formula; system; theory; remark; result
clean (100) surface of TiN; "Mo(CO)6 adsorbed on a full inhibitor layer of butylphosphonic acid (bound by BuPO3H2 → PC4H10O3* + ½ H2; 5.6 per nm²), less one molecule per cell,, slab cell with a surface area of 1.78 nm²"; transition-state theory on optB88-vdW//r2SCAN+rVV10; "not checked against measurements; its electronic state is in doubt; with estimated vibrations"; "Arrhenius parameter Ea of molecular desorption at 250 °C 0.62 eV; log10[k_des,mol (s⁻¹)] at 150 °C 9.0; log10[k_des,mol (s⁻¹)] at 250 °C 10.5; log10[k_des,mol (s⁻¹)] at 350 °C 11.4"
a-HfO2 slab with 6.7 surface OH per nm²; "(cyclopentadienyl)tris(dimethylamido)hafnium adsorbed on a full inhibitor layer of benzotriazole (bound by benzotriazole + OH* → C6H4N3* + H2O; 4.2 per nm²), less one molecule per cell,, slab cell with a surface area of 1.19 nm²"; transition-state theory on r2SCAN+rVV10; "not checked against measurements; one patch of a glass that a learned potential made; with estimated vibrations"; log10 A (s⁻¹), molecular desorption, 250 °C 19.1
a-SiO2 slab with 4.1 surface OH per nm²; "reaction O-[C3H9Si]* + GaMe3 → O-GaMe2* + [C3H9Si]Me (GaMe3 = trimethylgallium) at a full inhibitor layer of (dimethylamino)trimethylsilane (bound by SiMe3(NMe2) + H* → SiC3H9* + C2H7N; 2.8 per nm²), less one molecule per cell,, 1.45 nm² surface unit cell, gas-phase pressure of 10 Pa"; transition-state theory on optB88-vdW//r2SCAN+rVV10; "not checked against measurements; includes a rearrangement of the surface; one patch of a glass that a learned potential made; the slab has a lower form; with estimated vibrations"; "log10 of the net turnover frequency in s⁻¹ at 150 °C, neglecting competing reactions -20.6; log10 of the net turnover frequency in s⁻¹ at 250 °C, neglecting competing reactions -17.1; log10 of the net turnover frequency in s⁻¹ at 350 °C, neglecting competing reactions -14.6"
W(110) (clean surface); "HfCl4 adsorbed on a full inhibitor layer of 1,2-ethanedithiol (bound by ethanedithiol → C2H5S2* + ½ H2; 3.4 per nm²), less one molecule per cell,, slab cell with a surface area of 1.48 nm²"; transition-state theory on rev-vdW-DF2//r2SCAN+rVV10; "not checked against measurements; with estimated vibrations"; "Arrhenius parameter Ea of molecular desorption at 250 °C 2.27 eV; log10[k_des,mol (s⁻¹)] at 150 °C -8.8; log10[k_des,mol (s⁻¹)] at 250 °C -3.6; log10[k_des,mol (s⁻¹)] at 350 °C -0.1"
Ru(0001) (clean surface); "reaction [C4H9O3Si]H* + RuO4 → [C4H9O3Si]RuO3(OH)* at a full inhibitor layer of butyltrihydroxysilane (bound by Si(nBu)(OH)3 → SiC4H11O3* + ½ H2; 5.1 per nm²), less one molecule per cell,, slab cell with a surface area of 1.57 nm²"; rev-vdW-DF2//r2SCAN+rVV10; "not checked against measurements; the reference layer relaxed to a lower form; the top may be a constrained point on the way into the layer"; transition-state energy referenced to the reactants at infinite separation -2.03 eV
wurtzite CoO(0001) with 5.7 bridging OH per nm² (a model of native cobalt oxide); "bis(ethylcyclopentadienyl)ruthenium adsorbed on a full inhibitor layer of 3-hexyne (bound by hexyne + H* → C6H11*; 2.8 per nm²), slab cell with a surface area of 1.40 nm²"; optB88-vdW//r2SCAN+rVV10; "not checked against measurements; this method nearly closes the oxide's gap"; adsorption energy of the intact molecule, negative when bound -0.86 eV
hydroxylated rutile SnO2(110), with 4.7 terminal OH and 4.7 bridging OH per nm²; reaction O-H* + MoO2Cl2 → O-MoOCl2(OH)*, 1.29 nm² cell; rev-vdW-DF2//r2SCAN+rVV10; "r2SCAN+rVV10 missed its lab check on barriers; a lower path may exist; other bonds change too; sensitive to the slab's thickness"; "activation energy from the adsorbed state 0.42 eV; transition-state energy referenced to the reactants at infinite separation -0.26 eV"
Cu(111) (clean surface); "reaction C4H7O2* → C4H7O* + O* at a full inhibitor layer of butanoic acid (bound by nPrCOOH → C4H7O2* + ½ H2; 6.1 per nm²), slab cell with a surface area of 1.48 nm²"; r2SCAN+rVV10; this method missed its lab check on layers' densities and losses; Ea 2.21 eV
clean (110) surface of NiAl; "bis(ethylcyclopentadienyl)ruthenium adsorbed on a full inhibitor layer of butanethiol (bound by BuSH → C4H9S* + ½ H2; 6.5 per nm²), less one molecule per cell,, slab cell with a surface area of 0.92 nm²"; rev-vdW-DF2//r2SCAN+rVV10; "not checked against measurements; the reference layer relaxed to a lower form"; adsorption energy of the intact molecule, negative when bound -0.71 eV
bare amorphous Al2O3; "reaction Ru(tmm)(CO)3 → Ru(tmm)(CO)2* + CO (Ru(tmm)(CO)3 = tricarbonyl(trimethylenemethane)ruthenium) at a full inhibitor layer of aniline (bound by aniline → C6H6N* + H*; 2.7 per nm²), 1.11 nm² cell"; rev-vdW-DF2//r2SCAN+rVV10; "not checked against measurements; one patch of a glass that a learned potential made"; "energy of the adsorbed products relative to the separated reactants 1.84 eV; reaction energy to the fully separated products, referenced to the separated reactants 1.57 eV"
amorphous MoO3 with 4.1 OH per nm² (a model of molybdenum's native oxide); "reaction O-H* + Ru(EtCp)2 → O-Ru(EtCp)* + EtCpH (Ru(EtCp)2 = bis(ethylcyclopentadienyl)ruthenium) at a full inhibitor layer of butanethiol (bound by BuSH + OH* → C4H9S* + H2O; 4.1 per nm²), less one molecule per cell,, 1.46 nm² cell, gas at 10 Pa"; transition-state theory on HSE06-D3(BJ)//r2SCAN+rVV10; "not checked against measurements; a spectator ligand has slipped on or left its metal; from a constrained structure, not a true saddle; one patch of a glass that a learned potential made; with estimated vibrations"; "Arrhenius activation energy referenced to the adsorbed state at 250 °C 2.18 eV; log10 of the surface reaction rate constant relative to the adsorbed state, k in s⁻¹, T = 250 °C -7.8; log10 of the reaction probability per surface collision at 250 °C -19.1"
clean (100) surface of TiC; reaction RuCp2 → Ru(C5H5)* + C5H5* (RuCp2 = bis(cyclopentadienyl)ruthenium), slab cell with a surface area of 1.21 nm²; r2SCAN+rVV10; "not checked against measurements; the path was followed in a higher electronic state"; ΔE_rxn (separated reactants → adsorbed products, surface annealed) -0.54 eV
wurtzite-phase ZnO(0001) hydroxylated to a coverage of 5.6 bridge-bonded OH per nm²; "reaction HfCl4 → HfCl3* + Cl* at a full inhibitor layer of butanethiol (bound by BuSH + OH* → C4H9S* + H2O; 5.5 per nm²), 1.44 nm² surface unit cell, gas-phase pressure of 10 Pa"; transition-state theory on HSE06-D3(BJ)//r2SCAN+rVV10; "not checked against measurements; a higher saddle may lie on the way; an unconfirmed saddle; in the adsorbed product the ligand only bridges to the surface; other bonds change too; the polar slab has an unscreened field; the product can fall back, so it assumes a further step that takes 1 s; with estimated vibrations"; "log10 of the net turnover frequency in s⁻¹ at 150 °C, neglecting competing reactions -31.1; log10 of the net turnover frequency in s⁻¹ at 250 °C, neglecting competing reactions -27.7; log10 of the net turnover frequency in s⁻¹ at 350 °C, neglecting competing reactions -25.4"
amorphous Si3N4, surface groups: 4.3 NH2/nm² + 4.3 NH/nm²; "reaction N-H* + Ru(EtCp)2 → N-Ru(EtCp)* + EtCpH (Ru(EtCp)2 = bis(ethylcyclopentadienyl)ruthenium) at a full inhibitor layer of phenol (bound by phenol → C6H5O* + H*; 1.7 per nm²), less one molecule per cell,, slab cell with a surface area of 1.16 nm²"; r2SCAN+rVV10; "not checked against measurements; an unconfirmed saddle; its edge-sharing tetrahedra may be unusually reactive; one patch of a glass that a learned potential made; the slab has a lower form"; "transition-state energy referenced to the reactants at infinite separation 1.27 eV; activation energy from the adsorbed state 2.48 eV; inhibitor-induced shift in transition-state energy (inhibited minus uninhibited surface, each at its best site) -0.34 eV"